{"formula": "MgSiO3 with an amorphous structure", "case": "reaction Mg-O + HF → Mg-F + H-O of one molecule with one Mg-O bond, at one 2.03 Å bond picked for a low transition state, with the attacked Mg bonded to 5 O, and the leaving O to 1 Si and 2 Mg at angles of 132° and 134° to the bond, before the molecule comes", "xc": "r²SCAN+rVV10", "remark": "a learned potential made the glass", "net Bader charge of the magnesium atom under attack [e]": 1.71, "Bader effective charge of the departing O atom [e]": -1.64}
{"formula": "porous organosilicate glass (SiCOH) with a CH3:Si ratio of 2:3 (Si27C18O45H54 model)", "case": "reaction Si-O + HF → Si-F + H-O of one molecule with one Si-O bond, attack at the Si of one SiO3C1 unit, 1.64 Å bond picked for low saddle-point energy, leaving O shared by 2 Si with a bridging angle of 128°", "xc": "PBE0-D3(BJ) on r²SCAN+rVV10 geometries", "remark": "the same calculation in r2SCAN+rVV10 missed its lab check on reaction energies; the glass is a bond-switching model", "reaction energy relative to the gas-phase molecule and the pristine glass (negative = exothermic) [eV]": -0.56}
{"formula": "β-Si3N4", "case": "Au atom occupying a Si lattice site, charge 0, spin 1/2, about C1 symmetry, nucleus: N with 2 Si at 1.73 to 1.74 Å and 1 Au at 2.05 Å, 3.05 Å from the atom with the most spin", "xc": "HSE06", "remark": "the ground state is unsure; the sign means little, as η is near 1", "¹⁴N nuclear quadrupole coupling constant [MHz]": 4.66, "EFG asymmetry (V_xx − V_yy)/V_zz": 0.92}
{"formula": "H/Si(001)-(2×1), H-covered everywhere but the reaction site", "case": "reaction SiHCl3(g) → SiHCl2* + Cl* (dissociative adsorption) at the two atoms of one dimer (bare Ge and bare Ge), surface cell area 2.36 nm²", "xc": "transition-state theory on ωB97M-V//r²SCAN+rVV10", "remark": "r2SCAN+rVV10 missed its lab check on barriers", "log10 of the rate in s⁻¹ per unoccupied site for gas-phase reactant at 1 Torr crossing the barrier at 400 °C": 0.9, "log10 of the rate in s⁻¹ per unoccupied site for gas-phase reactant at 1 Torr crossing the barrier at 600 °C": 1.0, "log10 of the rate in s⁻¹ per unoccupied site for gas-phase reactant at 1 Torr crossing the barrier at 800 °C": 1.1, "log10 of the rate in s⁻¹ per unoccupied site for gas-phase reactant at 1 Torr crossing the barrier at 1000 °C": 1.2, "log10(k/s⁻¹) from the adsorbed state at 400 °C": 8.3, "log10(k/s⁻¹) from the adsorbed state at 600 °C": 9.1}
{"formula": "lone indium atom on a free-standing one-layer 1T-SnS2 membrane with two S vacancies, one in each face and as near each other as possible", "xc": "HSE06+rVV10 on r²SCAN+rVV10 geometries", "remark": "the same calculation in r2SCAN+rVV10 missed its lab check", "adsorption energy at the most stable site, relative to the isolated atom (positive = bound) [eV]": 2.28, "relative energy of the permeation transition state (reference: isolated atom) [eV]": -0.90, "most favorable site energy, adatom on the perfect sheet as reference [eV]": -0.06, "energy at the top of the pass-through path measured from the adatom state on the pristine monolayer [eV]": 1.32}
{"formula": "bare Ru(0001)", "case": "bis(cyclopentadienyl)dimethylhafnium adsorbed, 1.01 nm² cell", "xc": "r²SCAN+rVV10", "energy change on adsorption of the intact molecule (negative if bound) [eV]": -1.96}
{"formula": "the reaction SiI3CH3* → CH3* + SiI3* on Si-terminated tetragonal WSi2(112)", "xc": "harmonic transition-state theory on r²SCAN+rVV10//rev-vdW-DF2", "remark": "the same calculation in rev-vdW-DF2 missed its lab check on barriers; only an estimate, as no saddle converged", "log₁₀ of the forward rate constant k_f (s⁻¹) at 200 °C": -1.7, "log₁₀ of the forward rate constant k_f (s⁻¹) at 300 °C": 1.0, "log₁₀ of the forward rate constant k_f (s⁻¹) at 400 °C": 2.9, "common logarithm of the rate constant of the back reaction in s⁻¹ per site, at 300 °C and unit coverages": -12.0, "common logarithm of the reaction probability per molecule striking the surface from the gas at 300 °C": -9.8}
{"formula": "In-Ga-Zn oxide (amorphous, 2:2:1 metal atomic ratio)", "case": "O atom (bonded to 2 In, 1 Ga and 1 Zn at 1.87 to 2.33 Å), defect-free, melt-quenched sample 4", "xc": "HSE06 on r²SCAN geometries", "remark": "such values missed their lab check; a learned potential made the glass", "¹⁷O C_Q [MHz]": -2.64}
{"formula": "gaseous SiH(SiH3)2", "case": "name: hydridobis(silyl)silicon", "xc": "CCSD(T)//ωB97X-D3(BJ)", "remark": "not checked against measurements", "VIE [eV]": 8.00, "electron affinity (vertical) [eV]": 1.47, "AEA [eV]": 2.17, "VDE (anion) [eV]": 2.93}
{"formula": "gas-phase dissociative electron attachment e⁻ + tBuF → CH3CFCH3 + CH3⁻", "case": "parent molecule: tert-butyl fluoride", "xc": "B2GP-PLYP-D3(BJ)//ωB97X-D3(BJ)", "remark": "not checked against measurements", "thermochemical threshold E_th(0 K) [eV]": 3.75}
{"formula": "a Ge dangling bond (backed by two Ge and one Si) near the interface of SiO2 on relaxed Si0.25Ge0.75(001)", "case": "0.5 Å into the Si0.25Ge0.75 from interface 2", "xc": "r2SCAN", "remark": "one site in one model; one charge is only metastable; the same calculation in HSE06 failed its lab check on Si and SiC", "energy of the +1/0 transition level relative to the valence-band edge of Si0.25Ge0.75 [eV]": -0.54}
{"formula": "V_O–Se complex near the a-SiO2/a-InGaZnO4 interface, model 2", "case": "a-InGaZnO4 side of interface 1, d = 0.5 Å", "xc": "HISS", "remark": "one site in one model; includes a wider rearrangement of the stack; not checked against measurements", "binding energy E_b referenced to an isolated Se atom, positive for a bound state, with the defect charge unchanged at +1 [eV]": 2.97, "binding energy E_b referenced to an isolated Se atom, positive for a bound state, with the defect charge unchanged at 0 [eV]": 4.44, "binding energy E_b referenced to an isolated Se atom, positive for a bound state, for the Fermi level at the conduction band minimum of amorphous InGaZnO4 [eV]": 4.44}